KAu4Sn6 (Fddd), structure optimized with r2SCAN, axes chosen so that c > b > a / r²SCAN with spin–orbit coupling + Boltzmann transport with a constant relaxation time (remark: the same calculation in r2SCAN missed its lab check on Hall coefficients for a constant mean free path; so anisotropic that a polycrystal's value can lie far from the mean) / weak-field ordinary Hall coefficient at 295 K with the magnetic field along the a axis 8.63 ×10⁻¹⁰ m³/C / ordinary Hall coefficient for B ∥ b and ωcτ ≪ 1 at 295 K (RH < 0 for electrons) 13.8 ×10⁻¹⁰ m³/C / ordinary weak-field Hall coefficient at 295 K with the field along the c axis (negative for electron-like carriers) 1.36 ×10⁻¹⁰ m³/C / direction-averaged ordinary low-field Hall coefficient RH at 295 K (negative for electrons) 7.93 ×10⁻¹⁰ m³/C